DFT results

crystal & case & functional & remark & initial-state oxygen 1s core-electron binding energy minus its mean value in the film without defects [eV] & defect-induced initial-state shift in the O 1s binding energy of the same atom [eV] \\
\hline
InGaZnO$_{4}$ in a low-density amorphous state at 5.53 g/cm³ & O atom (bonded to 1 Ga and 2 Zn; to 1 Ga and 3 Zn without the defect; 2.24 Å from the defect) at interstitial H (charge -1; as a hydroxyl; nearest metals Zn at 2.4 Å, Zn at 2.4 Å, Ga at 2.5 Å, In at 2.9 Å and Ga at 2.9 Å) & r²SCAN & not checked against measurements; a learned potential made the glass; metals trap two of the electrons, and in HSE06 such forms are almost never as stable as charge +1; includes a lasting rearrangement of the glass; without the cell's charged background, about 0.2 eV higher per unit of positive charge; with the core hole its sign may differ & 0.08 & -0.72 \\
amorphous In-Ga oxide (In:Ga = 3:1) & O atom (bonded to 1 In and 2 Ga; to 2 In and 1 Ga without the defect; 2.46 Å from the defect) at an O vacancy holding one H (charge -1; as H on metal; the missing O was bonded to 2 In and 1 Ga; nearest metals In at 2.0 Å, In at 2.0 Å, In at 3.4 Å, In at 3.4 Å and In at 3.5 Å) & r²SCAN & not checked against measurements; a learned potential made the glass; metals trap two of the electrons, and in HSE06 such forms are almost never as stable as charge +1; without the cell's charged background, about 0.2 eV higher per unit of positive charge; with the core hole its sign may differ & -0.41 & -0.66 \\
amorphous 1:2:1 indium-gallium-zinc oxide & O atom (bonded to 2 Ga and 2 Zn; 3.50 Å from the defect) at interstitial H (charge +1; as a hydroxyl; nearest metals Ga at 2.4 Å, Ga at 2.4 Å, Zn at 2.4 Å, Ga at 2.7 Å and Zn at 2.8 Å) & r²SCAN & not checked against measurements; a learned potential made the glass; without the cell's charged background, about 0.2 eV higher per unit of positive charge; with the core hole its sign may differ & 0.27 & 0.27 \\
amorphous In-Ga-Zn oxide (In:Ga:Zn = 3:1:2) & O atom (bonded to 2 In and 1 Ga; 3.28 Å from the defect) at interstitial H (charge +1; as a hydroxyl; nearest metals Zn at 2.5 Å, In at 2.5 Å, Zn at 2.7 Å, In at 2.8 Å and Ga at 3.5 Å) & r²SCAN & not checked against measurements; a learned potential made the glass; includes a lasting rearrangement of the glass; without the cell's charged background, about 0.2 eV higher per unit of positive charge; with the core hole its sign may differ & 0.31 & 0.16 \\